Simulation summary

1. Si: the Si(001) surface with 1 Cl and 2 H added, structure 3ee39a: r²SCAN energy from the start -1.49 eV